## MoSi2-type Ti2Zn
SevenNet-l3i5 (machine-learned potential) results
maximum zone-centre phonon frequency ω_max of the modelled cell: 243.4 cm-1

## VWRh6 in P4/mmm
HSE06 hybrid DFT results
calculated band gap E_g: 0.00 eV